Simulation summary

Compound & Symmetry & Functional & Density [g/cm3] & Energy above the lowest-energy combination of other phases [meV atom⁻¹] & Cohesive energy (E$_{coh}$) [eV/atom] & DOS at E$_F$ [per eV per atom] \\
\hline
Cs$_6$AgPb$_8$ & R$\bar{3}$, No. 148 & r2SCAN+rVV10 & 6.08 & 64 & 2.46 & 0.65 \\